* AbA-CaC-stacked bilayer of Janus H-MoSTe (Te-Mo-S, bottom to top) on WSe2, sites lettered from the bottom, anions in capitals, strained to a common lattice: rev-vdW-DF2 with spin-orbit coupling (remark: not checked against measurements) calculated Eg 0.9 eV
* amorphous InGaZnO4 cooled from the melt at 3 K/ps, O atom (bonded to 3 In and 1 Ga at 1.94 to 2.24 Å), defect-free, quenched sample 4: LAK on r²SCAN geometries (remark: such values missed their lab check; a learned potential made the glass) C_Q(¹⁷O) 1.33 MHz
* monoclinic HfO2, Ta-for-Hf substitution, charge -1, spin 1, about C1 symmetry, nucleus: Ta with 7 O at 2.10 to 2.26 Å, part of the defect and with the most spin: DD-PBE0 on HSE06 geometries (remark: transition-metal guests' couplings missed their lab check; much of the isotropic part may be the PAW potential's error; the PAW potential made test molecules' isotropic parts too large; the orbital term is left out, and may be large; the isotropic part lacks core polarization) A_iso(¹⁸¹Ta) -495 MHz
* alpha-quartz SiO2 (P3221, no. 154), Cd-for-Si substitution, in its lowest form at each charge: DD-r²SCAN (remark: not checked against measurements) trace of the relaxation volume tensor for q = -2, EF at the VBM 23.2 Å³, relaxation volume of the defect with charge -2, electron chemical potential at the CBM -18.2 Å³, formation energy shift per percent of tensile biaxial (001) strain, q = -2, at EF = EV -114 meV/%, strain derivative of the defect formation energy for uniaxial stress along [100] (tensile strain positive), charge state -2, EF at the VBM, minimum over defect orientations -76 meV/%, upper limit over orientations of the formation energy vs. tensile strain slope, uniaxial stress along [100], charge -2, Fermi energy at the valence band edge 5 meV/%
* H-Si(110) surface, reaction GeH3SiH3(g) + H* → SiH3* + GeH4(g) (exchange with a surface group; the molecule's Si atom gives one of its own H atoms to the leaving group, and takes the surface's) at a surface Si atom, 1.25 nm² cell: RPBE//r²SCAN+rVV10 (remark: not checked against measurements) pre-reaction adsorption energy (negative = energetically favorable) 0.14 eV, reaction energy from separated reactants to separated products 0.21 eV, reaction energy ΔEr before product desorption, referenced to the separated reactants 0.28 eV, volatile by-product desorption energy -0.07 eV
* ordered Mg0.75Hg0.25 (P63/mmc, no. 194), r2SCAN structure: r²SCAN+SOC + Boltzmann transport with a constant relaxation time (remark: the same calculation in r2SCAN missed its lab check on Hall coefficients for a constant mean free path; a component's sign depends on the scattering that is assumed) low-field ordinary Hall constant at 295 K for a field applied along the a direction (positive if hole-like) -6.93 ×10⁻¹⁰ m³/C, initial slope dρ_H/dB of the ordinary Hall resistivity at 295 K for B ∥ c (negative if electron-like) -0.023 ×10⁻¹⁰ m³/C, directional mean of the ordinary Hall coefficient for ωcτ ≪ 1 at 295 K (RH < 0 for electrons) -4.63 ×10⁻¹⁰ m³/C
* Ru (P63/mmc, no. 194), off-center F on Ru's site: RPBE + defect scattering theory (remark: another form has nearly the same energy) Δρ0,avg/c in the dilute limit 8.64 μΩ cm per at.%
* β-Si3N4(0001) with 6.0 OH/nm² and 6.0 NH/nm², reaction O-[C4H12NSi]* + HfCl4 → O-HfCl3* + [C4H12NSi]Cl at a full inhibitor layer of bis(dimethylamino)dimethylsilane (bound by SiMe2(NMe2)2 + H* → SiC4H12N* + C2H7N; 2.0 per nm²), less one molecule per cell,, 1.50 nm² cell, gas at 10 Pa: transition-state theory on r²SCAN+rVV10 (remark: not checked against measurements; the slab has a lower form; with estimated vibrations) lg(r_net / s⁻¹) per site, competing pathways excluded, T = 150 °C -30.8, lg(r_net / s⁻¹) per site, competing pathways excluded, T = 250 °C -22.4, lg(r_net / s⁻¹) per site, competing pathways excluded, T = 350 °C -17.5
* A-type La2O3, La monovacancy, charge 0, spin 1/2, about C1 symmetry, nucleus: La with 7 O at 2.28 to 2.81 Å, 4.03 Å from the atom with the most spin: DD-PBE0 on HSE06 geometries (remark: a lower, rearranged state exists; the state is in doubt) Voronoi atomic spin population ρ -0.001 electrons
* In-Ga-Zn oxide (amorphous, 4:1:1 metal atomic ratio), 11 non-hydroxyl O atoms (those within 4 Å of the defect) at interstitial H (charge +1; as a hydroxyl; nearest metals Ga at 2.4 Å, In at 2.6 Å, In at 2.6 Å, In at 2.9 Å and Ga at 3.2 Å): r2SCAN (remark: not checked against measurements; a learned potential made the glass; without the cell's charged background, about 0.2 eV higher per unit of positive charge) average initial-state O 1s BE shift vs. the same atoms in the defect-free cell 0.10 eV
* substitutional N on one Al site 4.0 Å below the Al-terminated Al3Ti(110) surface, N relaxes off the site: rev-vdW-DF2 (remark: this method missed its lab check on pure metals) substitution energy of N for Al (N referenced to gas-phase NH3 minus 3/2 H2, Al to solid Al) 1.02 eV
* a-Al2O3 with a surface OH coverage of 7.2 per nm², reaction O-[C3H9Si]* + GaCl3 → O-GaCl2* + [C3H9Si]Cl at a full inhibitor layer of (dimethylamino)trimethylsilane (bound by SiMe3(NMe2) + H* → SiC3H9* + C2H7N; 2.7 per nm²), less one molecule per cell,, 1.11 nm² cell, gas at 10 Pa: transition-state theory on rev-vdW-DF2//r²SCAN+rVV10 (remark: not checked against measurements; one patch of a glass that a learned potential made; the slab has a lower form; with estimated vibrations) lg(r_net / s⁻¹) per site, competing pathways excluded, T = 150 °C -10.2, lg(r_net / s⁻¹) per site, competing pathways excluded, T = 250 °C -5.7, lg(r_net / s⁻¹) per site, competing pathways excluded, T = 350 °C -2.9
* the reaction TiF2* + H* → TiF* + HF* on Al-terminated γ-TiAl(110): r²SCAN+rVV10//rev-vdW-DF2 (remark: this method puts whole depositions too far uphill; the energy of spin polarization is rev-vdW-DF2's; the slab's lower magnetic state isn't used) reaction energy with each species adsorbed separately 2.85 eV
* Co adatom on a free-standing h-BN monolayer with a 21.8° 5-7 grain boundary with B-B bonds: RPBE on r²SCAN+rVV10 geometries (remark: the same calculation in r2SCAN+rVV10 missed its lab check) E_sheet + E_free atom − E_sheet+atom at the most stable site 0.78 eV, transition-state energy relative to the isolated atom, for passage through the sheet 0.47 eV, energy at the global minimum site vs. adatom on the pristine sheet -0.77 eV, energy difference between the penetration transition state and an adatom on the pristine sheet, positive if the transition state is higher 0.47 eV
* baddeleyite (ZrO2), H-for-O substitution, threefold O site, charge +1, no free-carrier scattering, 1e20 defects/cm³, axes a < b < c: r²SCAN + T-matrix and Boltzmann transport (remark: this method missed its lab check on dopants that give free carriers; the defect's scattering is probably a little low; the host's anharmonic force constants fit less well than usual) κph (∥ a, 300 K) 9.98 W/m-K, b-axis lattice thermal conductivity κ_lat at room temperature 11.6 W/m-K, lattice thermal conductivity perpendicular to the ab plane at room temperature 8.85 W/m-K
* gas-phase reaction [Zn(nPr)2]2 → 2 Zn(nPr)2: PBE0-D3(BJ) (remark: not checked against measurements; the dimer is a loose pair) ΔH_298K of dissociation 26.0 kJ mol⁻¹, entropy change of the reaction at 298 K and 1 bar 176 J/(mol K)
* beta-Ga2O3 (C2/m), N on O's site, on the O site with 3 Ga neighbours at a mean 1.87 Å, net spin 0 μB at charge +1 and 1 μB at charge 0: HISS (remark: a lower electronic state was found; one vibration describes it poorly; from an extrapolated curve; such values missed their lab check) mean number of phonons emitted (Huang–Rhys factor) on relaxing in charge state 0 from the charge +1 geometry 130
* otherwise adsorbate-free Ge(001)-(2×1), reaction SiH2Cl* → SiH2* + Cl* (decomposition of an adsorbed fragment; the group's Cl moves to a surface Ge atom that is bonded to its site, and its Si atom bonds to a surface Ge atom that is bonded to its site) at neighbouring atoms of two dimers in one row (Ge-SiH2Cl and Ge-Cl), 2.56 nm² cell: rev-vdW-DF2//r²SCAN+rVV10 (remark: r2SCAN+rVV10 missed its lab check on barriers) activation energy Ea 0.60 eV, reverse activation barrier Ea(rev) 0.41 eV
* La,W-codoped polar orthorhombic Hf0.5Zr0.5O2 (Pca2₁) with 12.5% La and 6.25% W on the cation sites, stress-free, one quasi-random Hf13Zr13La4W2O64 cell, single domain, axis 1 the long one and 3 along the polarization as counted from fluorite: HSE06 (remark: not checked against measurements) elastic stiffness coefficient c44 (Voigt notation) 71 GPa, elastic stiffness coefficient c55 (Voigt notation) 42 GPa, elastic stiffness coefficient c66 (Voigt notation) 88 GPa
* clean Co(0001), reaction Hf(NMe2)4 → C8H23HfN4* + H* (by C-H scission; Hf(NMe2)4 = tetrakis(dimethylamido)hafnium) at a full inhibitor layer of acetic acid (bound by AcOH → C2H3O2* + ½ H2; 6.8 per nm²), less one molecule per cell,, 1.47 nm² cell: r²SCAN+rVV10 (remark: an unconfirmed saddle) net Bader charge of the reacting C atom at the TS 0.50 e, net Bader charge of the reacting H atom at the TS -0.28 e
* gas-phase dissociation dmbd → CH3C(CH2)CCH2 + CH3, parent molecule: 2,3-dimethyl-1,3-butadiene: r²SCAN-D4//ωB97X-D3(BJ) (remark: not checked against measurements) bond dissociation energy (BDE) at 0 K 3.42 eV
* gas-phase ion-pair formation e⁻ + nBuOH → nPr⁺ (rearranged) + CH2OH⁻ + e⁻, parent molecule: 1-butanol: CCSD(T)//ωB97X-D3(BJ) (remark: not checked against measurements) thermochemical onset at 0 K 11.12 eV
* fully H-covered 4H-SiC(0001) with one adatom on each top Si site, reaction Si-H* + BuSH → Si-SBu* + H2 (BuSH = butanethiol), 0.98 nm² cell: HSE06-D3(BJ)//r²SCAN+rVV10 (remark: not checked against measurements; on the hexagonally stacked one of this polytype's two terraces) ΔE_rxn (separated reactants → adsorbed products) -0.67 eV, reaction energy from the separated reactants to the separated products -0.61 eV, energy required to desorb the gaseous product 0.06 eV
* aqueous cleavage of the Si-O bond of SiH2(SiH3)-OH (a cluster model of silicon) by F⁻, 3 further explicit waters, etchant at 1 mol/L, associative path: ωB97M-V/C-PCM//B3LYP-D4 (remark: this method missed its lab check; rough, as its top isn't a saddle) ΔG‡(25 °C, largest rise from reactants or any earlier minimum) 85.7 kJ mol⁻¹, common logarithm of the transition-state theory (TST) rate per bond per second in 1 molar etchant at 25 °C -2.2